Computed values

Crystal & Space group & Theory & Result \\
\hline
ordered Cd$_{0.5}$Zn$_{0.5}$Te & P3m1 & hybrid DFT (HSE06) & calculated smallest direct gap 1.658 eV \\
Na$_{2}$LiNbS$_{4}$ & P$\bar{4}$2m & DFT (r2SCAN) & static permittivity 3.4 \\